transition-state theory on r2SCAN+rVV10 predicts that one CO2 molecule in amorphous As2Se3 (at one cell's bottleneck, centred 1.62 Å from the nearest atom of the undisturbed glass, closest contact O to Se 3.04 Å) (remark: not checked against measurements; a learned potential made the glass; uncertain by an order of magnitude or more; a real film may be far more permeable) has a log₁₀[P/(mol m⁻¹ s⁻¹ Pa⁻¹)] (that cell, dilute gas, 25 °C) of -21.6, a log₁₀[P/(mol m⁻¹ s⁻¹ Pa⁻¹)] (that cell, dilute gas, 200 °C) of -19.1 and a log₁₀[P/(mol m⁻¹ s⁻¹ Pa⁻¹)] (that cell, dilute gas, 400 °C) of -17.7.

transition-state theory on r2SCAN+rVV10 predicts that one Ne atom in a-Y$_{2}$Si$_{2}$O$_{7}$ (remark: not checked against measurements; a learned potential made the glass; uncertain by an order of magnitude or more; a real film may be far more permeable) has a lg P at 25 °C (permeability P in mol/(m·s·Pa), dilute permeant, median over 5 cells) of -46.9, a lg P at 200 °C (permeability P in mol/(m·s·Pa), dilute permeant, median over 5 cells) of -34.7, a lg P at 400 °C (permeability P in mol/(m·s·Pa), dilute permeant, median over 5 cells) of -28.5 and a lg P at 900 °C (permeability P in mol/(m·s·Pa), dilute permeant, median over 5 cells) of -22.2.

transition-state theory on r2SCAN+rVV10 predicts that one N2 molecule in BSG oxide with a 4:15 B-to-Si atomic ratio (simulation cell Si$_{30}$B$_{8}$O$_{72}$) (at one cell's bottleneck, in a ring of 8 Si, 2 B and 10 O atoms, centred 1.86 Å from the nearest atom of the undisturbed glass, closest contact N to O 2.54 Å) (remark: not checked against measurements; the glass is a bond-switching model; may hold only below about 10^5 Pa; uncertain by an order of magnitude or more; a real film may be far more permeable) has a log₁₀[P/(mol m⁻¹ s⁻¹ Pa⁻¹)] (that cell, dilute gas, 25 °C) of -33.8.

transition-state theory on r2SCAN+rVV10 gives one H2O molecule in amorphous Na2Si2O5 (remark: not checked against measurements; a learned potential made the glass; may hold only below about 10^-8 Pa; for the intact gas, which may also react with the glass; uncertain by an order of magnitude or more; a real film may be far more permeable; in some cells one of the path's saddles is unconfirmed, so the barrier may be too low, or a lower path may be missing) a lg P at 25 °C (permeability P in mol/(m·s·Pa), dilute permeant, median over 5 cells) of -19.3.